First-principles data

| formula | case | functional | remark | result |
|---|---|---|---|---|
| polar Pca2₁ ZrO2 containing Ca on 3.12% of cation sites together with compensating O-site vacancies on 1.56% of O sites | (001) layer strained biaxially by +1%, random alloy modelled by a single Zr31CaO63 SQS, no domain walls, long axis as 1 and polarization direction as 3, fluorite taken as the nonpolar reference | r2SCAN+rVV10 | not checked against measurements | piezoelectric constant d33,f of a clamped film (along its normal) -5.04 pm/V |
| wurtzite AlN containing 50 at.% scandium relative to total cations | single-domain (0001) epitaxial film, -2% biaxial strain, alloy modeled by one Al24Sc24N48 SQS | r²SCAN | not checked against measurements | piezoelectric constant d33,f of a clamped film (along its normal) 14.72 pm/V |
| wurtzite Al0.67Sc0.33N containing 8.33 at.% boron relative to total cations | single-domain (0001) epitaxial film, -1% biaxial strain, alloy modeled by one Al28Sc16B4N48 SQS | r²SCAN | the same calculation in r2SCAN+rVV10 missed its lab check | piezoelectric constant d33,f of a clamped film (along its normal) 8.32 pm/V |
| wurtzite GaN containing 41.7 at.% scandium relative to total cations | single-domain (0001) epitaxial film, +3% biaxial strain, alloy modeled by one Ga28Sc20N48 SQS | LDA | the same calculation in r2SCAN+rVV10 missed its lab check | piezoelectric constant d33,f of a clamped film (along its normal) 27.19 pm/V |
| wurtzite AlN containing 8.33 at.% boron relative to total cations | single-domain (0001) epitaxial film, -2% biaxial strain, alloy modeled by one Al44B4N48 SQS | r²SCAN | the same calculation in r2SCAN+rVV10 missed its lab check | piezoelectric constant d33,f of a clamped film (along its normal) 1.96 pm/V |
| magnesium- and silicon-codoped wurtzite AlN, with 8.33% and 8.33% of cation sites occupied, respectively | single-domain (0001) epitaxial film, -3% biaxial strain, alloy modeled by one Al40Mg4Si4N48 SQS | LDA | the same calculation in r2SCAN+rVV10 missed its lab check | piezoelectric constant d33,f of a clamped film (along its normal) 2.53 pm/V |
| W-substituted orthorhombic Pca2_1 HfO2 (W on 12.5% of cation sites) compensated by vacancies on 6.25% of cation sites | fully relaxed, one Hf26W4O64 special quasirandom structure (SQS), single-domain, x_1 along the long axis and x_3 along P, with P referenced to fluorite | LDA | not checked against measurements | piezoelectric constant d33,f of a clamped film (along c) -5.34 pm/V |
| magnesium- and zirconium-codoped wurtzite AlN, with 8.33% and 8.33% of cation sites occupied, respectively | single-domain (0001) epitaxial film, -2% biaxial strain, alloy modeled by one Al40Mg4Zr4N48 SQS | r²SCAN | the same calculation in r2SCAN+rVV10 missed its lab check | piezoelectric constant d33,f of a clamped film (along its normal) 4.02 pm/V |